HfTiSeS5 (space group Pm, no. 6) was studied in r2SCAN+rVV10, where its mean electron mass equals 0.28 electron masses.